DFT results

With LDA (VWN), we obtain for a L12 AgCu<sub>3</sub>(111) slab (6.4 Å slab) (remark: doubtful: it includes the strain energy of another functional's geometry) a surface energy of 1.59 J m-2. Calculations on an AgTe<sub>6</sub>Ti<sub>3</sub>(11-20) slab (space group R-3, rhombohedral) (9.8 Å slab) with PET-OMAD-S (machine-learned potential) yield a surface energy of 0.47 J m-2.